DFT results

VASP (PBEsol) run on MoSe2 with Sb impurities at 10^15.8 cm⁻³, grown at 1100 °C under conditions corresponding to 0.4 on a scale from anion-poor (0) to anion-rich (1) (remark: in holes, at the solubility limit) finished: common logarithm of the doping limit per cubic centimetre = 18.40